Simulation summary

GGA-PBEsol predicts that PtTa (Pmma, no. 51) (remark: without LO-TO splitting) has a highest phonon wavenumber at q = 0 (without LO–TO splitting) of 181 cm⁻¹.
GGA-PBEsol gives lead dioxide (Pnnm, no. 58) (pressurized to 3 GPa) a calculated minimum direct band gap of 0.418 eV.
GGA-PBEsol predicts that Cd2Na3Cl7 (I4/mmm, no. 139) has a formation enthalpy of -1.37 eV atom⁻¹.
MACE-MPA-0 (machine-learned potential) gives InV2N (P6_3/mmc, no. 194) an isotropic shear modulus μ (Hill approximation) of 51.38 GPa, a Young's modulus (Voigt–Reuss–Hill average) of 133.5 GPa, a stiffness matrix element C11 of 180.0 GPa, a stiffness matrix element C12 of 51.87 GPa, a stiffness matrix element C13 of 73.31 GPa and a stiffness matrix element C33 of 266.1 GPa.